* Ba8Mn8O21 (C2, #5): HSE06 calculated energy band gap 2.64 eV
* AlCOY (P6_3mc, #186), (20-21) facet: r²SCAN (remark: may be polar) surface formation energy 1.72 J/m^2
* Ta5N3 (Cm): r²SCAN formation energy -1.06 eV per atom
* Cu3Mn2AsO6 (C2/m): a learned potential, on a structure that the potential relaxed and DFT didn't V_MLIP (MLIP-relaxed geometry, not DFT-relaxed) 11.80 Å3/atom, formation energy from a machine-learning potential on its own relaxed structure without DFT relaxation -1.394 eV per atom, ML-potential decomposition energy (negative if stable, structure relaxed by the potential and not by DFT) 13 meV atom⁻¹
* MnN3Th (Pm-3m, #221): PBEsol bulk modulus B_0 257 GPa
* CoS4ScV (Cm, #8): r2SCAN+rVV10 highest magnetic moment on any atom 2.21 Bohr magnetons, FM stabilisation energy against the most favourable competing order -114 meV per magnetic atom
* Br2CsMn2Sb (P222, #16): r²SCAN formation energy -1.02 eV per atom
* CmTeI (Pmmn): HSE06 calculated E_g (direct) 2.28 eV
* Co3Cr2H6 (C2/m, #12): r²SCAN formation energy 0.11 eV per atom
* Al2Li3MnNbO7 (P3m1, #156): r2SCAN+U formation energy -2.74 eV per atom
* O2PbTi (I-4m2, #119): r2SCAN+U+rVV10 (remark: the magnetic order is undecided) highest magnetic moment on any atom 0.25 Bohr magnetons, magnetic polarization J 0.06 T, unsigned degree of spin polarisation at E_F 49 %, FM stabilisation energy against the most favourable competing order 0.0 meV per magnetic atom
* Ba3CaGeN4 (P1, #1): r²SCAN formation energy -0.75 eV per atom
* RbS2Sc (R-3m, #166): the RPA on formation and cohesion (on r2SCAN's orbitals) ΔE_f^RPA -2.01 eV per atom
* Be3C2Mg (P6_3mc, #186), (0001) facet: r²SCAN (remark: may be polar) surface formation energy 0.87 J/m^2
* Al2Be15Fe2 (R-3m, #166): r²SCAN average volume per atom 8.6 Å3/atom
* WS2 (P-6m2): r²SCAN ε_elec from r2SCAN 9.35; vs experimental value: WS2 (3R, R3m): electronic permittivity = 19 (in the basal plane, 298 K, derived from reflectance at 0.83 um)
* Ni2Pd2Pt (I4/mmm, #139): r²SCAN density ρ 12.99 g cm⁻³, energy relative to competing phases 7 meV atom⁻¹, energy of cohesion 4.70 eV per atom, total DOS at the Fermi energy 0.94 per eV per atom
* Mn2Na4O10RhSc3 (P3m1, #156): r²SCAN elastic shear modulus 63 GPa, Young's modulus 159 GPa
* gallium sesquioxide (Ga2O3) (Cmc2_1, #36): r²SCAN formation energy -1.99 eV per atom; vs experimental value: Ga2O3 (β, monoclinic, C2/m): formation enthalpy = -1089.1 kJ/mol
* B6LaMn2 (Immm, #71): r²SCAN formation energy -0.53 eV per atom
* Cr2GeNiO6 (R3, #146): r2SCAN+U formation energy -2.01 eV per atom
* CdMgO6Se2 (R3, #146), non-spin-polarized: r2SCAN+U density ρ 5.07 g cm⁻³
* Cs3InMgSn3 (Pnma, #62): r²SCAN average volume per atom 46.5 Å3/atom
* Cu4HfO4 (P-3m1, #164): r²SCAN net magnetization 0.00 μB/atom